With r2SCAN meta-GGA, we obtain for Mg2Ag3In (Cmmm) a R at λ = 450 nm of 77 %, a R at λ = 550 nm of 71 %, a R at λ = 633 nm of 67 % and a R at λ = 650 nm of 67 %.
Calculations on ScNbCoRu (F-43m) with r2SCAN meta-GGA yield a R at λ = 450 nm of 56 %, a R at λ = 550 nm of 55 %, a R at λ = 633 nm of 52 % and a R at λ = 650 nm of 52 %.
Calculations on Zr4Rh7Ga6 (Im-3m) with r2SCAN meta-GGA yield a R at λ = 450 nm of 55 %, a R at λ = 550 nm of 60 %, a R at λ = 633 nm of 53 % and a R at λ = 650 nm of 53 %.
Calculations on HfZrMoZn (P4mm) with r2SCAN meta-GGA yield a R at λ = 450 nm of 48 %, a R at λ = 550 nm of 45 %, a R at λ = 633 nm of 48 % and a R at λ = 650 nm of 48 %.
Calculations on ZrWMo14 (Cmmm) with r2SCAN meta-GGA yield a R at λ = 450 nm of 60 %, a R at λ = 550 nm of 60 %, a R at λ = 633 nm of 61 % and a R at λ = 650 nm of 61 %.
Calculations on RuIr3 (Pm-3m) with r2SCAN meta-GGA yield a R at λ = 450 nm of 75 %, a R at λ = 550 nm of 74 %, a R at λ = 633 nm of 74 % and a R at λ = 650 nm of 74 %.
With r2SCAN meta-GGA, we obtain for Ca3Ni4Al2 (C2/m) a R at λ = 450 nm of 53 %, a R at λ = 550 nm of 53 %, a R at λ = 633 nm of 58 % and a R at λ = 650 nm of 59 %.
With r2SCAN meta-GGA, we obtain for CeSn3 (Pm-3m) a R at λ = 450 nm of 65 %, a R at λ = 550 nm of 70 %, a R at λ = 633 nm of 70 % and a R at λ = 650 nm of 70 %.